Simulation summary

| Formula | Space group | Method | Largest atomic moment [μB] | Magnetisation [T] | Size of the spin polarisation at Fermi level [%] | Lead of parallel spins over the best other order [meV per magnetic atom] |
|---|---|---|---|---|---|---|
| ThSc2Co9 | R-3m | r²SCAN | 1.84 | 0.80 | 48 | 42 |